wurtzite GaN with Mg on 4.17% of the cation sites and Hf on 4.17% of the cation sites, stress-free, one quasi-random Ga44Mg2Hf2N48 cell
functional: r2SCAN+rVV10
average QTAIM atomic charge of Ga: 1.66 e
average QTAIM atomic charge of Mg: 1.70 e
average QTAIM atomic charge of Hf: 2.34 e
average QTAIM atomic charge of N: -1.69 e

Ca-Hf co-doped h-BN-like GaN (12.5% Ca, 12.5% Hf of cation sites), constrained to be planar, 0 GPa, Ga36Ca6Hf6N48 quasirandom supercell, single configuration
functional: r2SCAN+rVV10
average QTAIM atomic charge of Ga: 1.66 e
average QTAIM atomic charge of Hf: 2.37 e
average QTAIM atomic charge of Ca: 1.43 e
average QTAIM atomic charge of N: -1.72 e

wurtzite GaN with Mg on 8.33% of the cation sites and Hf on 8.33% of the cation sites, stress-free, one quasi-random Ga40Mg4Hf4N48 cell
functional: r2SCAN+rVV10
average QTAIM atomic charge of Ga: 1.66 e
average QTAIM atomic charge of Mg: 1.70 e
average QTAIM atomic charge of Hf: 2.33 e
average QTAIM atomic charge of N: -1.72 e

wurtzite-type GaN with lithium substituted on 12.5% and titanium on 25% of the cation sites, 0 GPa, Ga30Ti12Li6N48 quasirandom supercell, single configuration
functional: r2SCAN+rVV10
average QTAIM atomic charge of Ga: 1.66 e
average QTAIM atomic charge of Li: 0.88 e
average QTAIM atomic charge of Ti: 2.04 e
average QTAIM atomic charge of N: -1.66 e

cubic rocksalt (B1) Al0.75Sc0.25N with 50% gallium substitution on the cation sublattice, 0 GPa, Ga24Sc12Al12N48 quasirandom supercell, single configuration
functional: r2SCAN+rVV10
average QTAIM atomic charge of Ga: 1.72 e
average QTAIM atomic charge of Sc: 1.92 e
average QTAIM atomic charge of Al: 2.52 e
average QTAIM atomic charge of N: -1.97 e

layered hexagonal (held flat) GaN with Dy on 16.7% of the cation sites, stress-free, one quasi-random Ga40Dy8N48 cell
functional: r2SCAN+rVV10
average QTAIM atomic charge of Ga: 1.66 e
average QTAIM atomic charge of Dy: 1.91 e
average QTAIM atomic charge of N: -1.70 e

cubic rocksalt (B1) Ga0.75Sc0.25N with 2.08% boron substitution on the cation sublattice, 0 GPa, Ga35Sc12BN48 quasirandom supercell, single configuration
functional: r2SCAN+rVV10
average QTAIM atomic charge of Ga: 1.71 e
average QTAIM atomic charge of Sc: 1.92 e
average QTAIM atomic charge of B: 2.23 e
average QTAIM atomic charge of N: -1.77 e

wurtzite GaN with Gd on 4.17% of the cation sites, stress-free, one quasi-random Ga46Gd2N48 cell
functional: r2SCAN+rVV10
average QTAIM atomic charge of Ga: 1.66 e
average QTAIM atomic charge of Gd: 1.90 e
average QTAIM atomic charge of N: -1.67 e

tetragonal (P42/nmc) ZrO2 with Ga on 6.25% of the cation sites and F on 3.12% of the anion sites, stress-free, one quasi-random Zr30Ga2O62F2 cell
functional: r2SCAN+rVV10
average QTAIM atomic charge of Ga: 2.00 e
average QTAIM atomic charge of Zr: 2.70 e
average QTAIM atomic charge of O: -1.34 e
average QTAIM atomic charge of F: -0.81 e

P21/c monoclinic phase of Hf0.5Zr0.5O2 with Ga dopants at 6.25% of cation sites and charge-neutralizing O vacancies at 1.56% of sites, Hf15Zr15Ga2O63 SQS supercell, one configuration, matched to the polar phase's (111) plane at +3% biaxial strain, own lowest-energy orientation
functional: r2SCAN+rVV10
average QTAIM atomic charge of Ga: 1.99 e
average QTAIM atomic charge of Hf: 2.72 e
average QTAIM atomic charge of Zr: 2.68 e
average QTAIM atomic charge of O: -1.35 e

GaN:Er (16.7 cat%), layered hexagonal structure with the layers fixed flat, 0 GPa, Ga40Er8N48 quasirandom supercell, single configuration
functional: r2SCAN+rVV10
average QTAIM atomic charge of Ga: 1.67 e
average QTAIM atomic charge of Er: 1.93 e
average QTAIM atomic charge of N: -1.71 e

zinc blende GaN doped with 25% Dy on the cation sites, 0 GPa, Ga36Dy12N48 quasirandom supercell, single configuration
functional: r2SCAN+rVV10
average QTAIM atomic charge of Ga: 1.61 e
average QTAIM atomic charge of Dy: 1.88 e
average QTAIM atomic charge of N: -1.68 e

Ga0.75Sc0.25N:Y (2.08 cat%), layered hexagonal structure with the layers fixed flat, 0 GPa, Ga35Sc12YN48 quasirandom supercell, single configuration
functional: r2SCAN+rVV10
average QTAIM atomic charge of Ga: 1.68 e
average QTAIM atomic charge of Sc: 1.90 e
average QTAIM atomic charge of Y: 1.97 e
average QTAIM atomic charge of N: -1.74 e

antipolar orthorhombic (Pbca) ZrO2 with Ga on 3.12% of the cation sites and Nb on 3.12% of the cation sites, stress-free, one quasi-random Zr30GaNbO64 cell
functional: r2SCAN+rVV10
average QTAIM atomic charge of Ga: 2.02 e
average QTAIM atomic charge of Zr: 2.69 e
average QTAIM atomic charge of Nb: 2.88 e
average QTAIM atomic charge of O: -1.34 e

AlN:Ga (66.7 cat%), layered hexagonal structure with the layers fixed flat, 0 GPa, Ga32Al16N48 quasirandom supercell, single configuration
functional: r2SCAN+rVV10
average QTAIM atomic charge of Ga: 1.72 e
average QTAIM atomic charge of Al: 2.52 e
average QTAIM atomic charge of N: -1.98 e

zinc blende GaN doped with 25% Lu on the cation sites, 0 GPa, Ga36Lu12N48 quasirandom supercell, single configuration
functional: r2SCAN+rVV10
average QTAIM atomic charge of Ga: 1.62 e
average QTAIM atomic charge of Lu: 1.93 e
average QTAIM atomic charge of N: -1.70 e

wurtzite GaN doped with 16.7% La on the cation sites, 0 GPa, Ga40La8N48 quasirandom supercell, single configuration
functional: r2SCAN+rVV10
average QTAIM atomic charge of Ga: 1.62 e
average QTAIM atomic charge of La: 1.85 e
average QTAIM atomic charge of N: -1.66 e

zinc blende GaN doped with 4.17% Sc on the cation sites, 0 GPa, Ga46Sc2N48 quasirandom supercell, single configuration
functional: r2SCAN+rVV10
average QTAIM atomic charge of Ga: 1.65 e
average QTAIM atomic charge of Sc: 1.89 e
average QTAIM atomic charge of N: -1.66 e

zinc blende GaN with Mg on 4.17% of the cation sites and Nb on 2.08% of the cation sites, stress-free, one quasi-random Ga45Mg2NbN48 cell
functional: r2SCAN+rVV10
average QTAIM atomic charge of Ga: 1.65 e
average QTAIM atomic charge of Nb: 2.37 e
average QTAIM atomic charge of Mg: 1.69 e
average QTAIM atomic charge of N: -1.67 e

wurtzite-type GaN with calcium substituted on 12.5% and tin on 12.5% of the cation sites, 0 GPa, Ga36Ca6Sn6N48 quasirandom supercell, single configuration
functional: r2SCAN+rVV10
average QTAIM atomic charge of Ga: 1.64 e
average QTAIM atomic charge of Sn: 2.01 e
average QTAIM atomic charge of Ca: 1.45 e
average QTAIM atomic charge of N: -1.67 e

GaN:Lu (16.7 cat%), layered hexagonal structure with the layers fixed flat, Ga40Lu8N48 SQS supercell, one configuration, coherent with wurtzite (0001) at 0% biaxial strain
functional: r2SCAN+rVV10
average QTAIM atomic charge of Ga: 1.67 e
average QTAIM atomic charge of Lu: 1.95 e
average QTAIM atomic charge of N: -1.72 e

wurtzite Ga0.75Sc0.25N doped with 16.7% Y on the cation sites, 0 GPa, Ga28Sc12Y8N48 quasirandom supercell, single configuration
functional: r2SCAN+rVV10
average QTAIM atomic charge of Ga: 1.62 e
average QTAIM atomic charge of Y: 1.99 e
average QTAIM atomic charge of Sc: 1.89 e
average QTAIM atomic charge of N: -1.75 e

layered hexagonal GaN, held flat, coherent with the wurtzite (0001) plane under -2% biaxial strain
functional: r2SCAN+rVV10
average QTAIM atomic charge of Ga: 1.70 e
average QTAIM atomic charge of N: -1.70 e

rock salt-type GaN:Li,Zr (4.17% Li, 8.33% Zr, relative to all cations), 0 GPa, Ga42Zr4Li2N48 quasirandom supercell, single configuration
functional: r2SCAN+rVV10
average QTAIM atomic charge of Ga: 1.74 e
average QTAIM atomic charge of Li: 0.89 e
average QTAIM atomic charge of Zr: 2.40 e
average QTAIM atomic charge of N: -1.76 e

zinc blende GaN co-doped with 4.17% Mg and 4.17% Zr on the cation sites, 0 GPa, Ga44Mg2Zr2N48 quasirandom supercell, single configuration
functional: r2SCAN+rVV10
average QTAIM atomic charge of Ga: 1.65 e
average QTAIM atomic charge of Zr: 2.29 e
average QTAIM atomic charge of Mg: 1.69 e
average QTAIM atomic charge of N: -1.68 e

zinc blende GaN co-doped with 8.33% Zn and 8.33% Hf on the cation sites, 0 GPa, Ga40Zn4Hf4N48 quasirandom supercell, single configuration
functional: r2SCAN+rVV10
average QTAIM atomic charge of Ga: 1.65 e
average QTAIM atomic charge of Hf: 2.31 e
average QTAIM atomic charge of Zn: 1.10 e
average QTAIM atomic charge of N: -1.66 e

oxygen-doped wurtzite Ga0.75Sc0.25N (6.25% of the anion sites) with 2.08% compensating cation vacancies, 0 GPa, Ga35Sc12N45O3 quasirandom supercell, single configuration
functional: r2SCAN+rVV10
average QTAIM atomic charge of Ga: 1.66 e
average QTAIM atomic charge of Sc: 1.91 e
average QTAIM atomic charge of N: -1.71 e
average QTAIM atomic charge of O: -1.34 e

wurtzite GaN doped with 16.7% Sc on the cation sites, (0001) thin film under -3% biaxial strain, one quasirandom Ga40Sc8N48 supercell
functional: r2SCAN+rVV10
average QTAIM atomic charge of Ga: 1.66 e
average QTAIM atomic charge of Sc: 1.88 e
average QTAIM atomic charge of N: -1.70 e

wurtzite GaN with In on 8.33% of the cation sites, stress-free, one quasi-random Ga44In4N48 cell
functional: r2SCAN+rVV10
average QTAIM atomic charge of Ga: 1.67 e
average QTAIM atomic charge of In: 1.58 e
average QTAIM atomic charge of N: -1.66 e

wurtzite GaN with Sc on 8.33% of the cation sites, (0001) film at -1% biaxial strain, one quasi-random Ga44Sc4N48 cell
functional: r2SCAN+rVV10
average QTAIM atomic charge of Ga: 1.66 e
average QTAIM atomic charge of Sc: 1.89 e
average QTAIM atomic charge of N: -1.68 e

wurtzite GaN doped with 25% In on the cation sites, 0 GPa, Ga36In12N48 quasirandom supercell, single configuration
functional: r2SCAN+rVV10
average QTAIM atomic charge of Ga: 1.66 e
average QTAIM atomic charge of In: 1.57 e
average QTAIM atomic charge of N: -1.64 e

layered hexagonal (held flat) GaN with Er on 25% of the cation sites, stress-free, one quasi-random Ga36Er12N48 cell
functional: r2SCAN+rVV10
average QTAIM atomic charge of Ga: 1.65 e
average QTAIM atomic charge of Er: 1.93 e
average QTAIM atomic charge of N: -1.72 e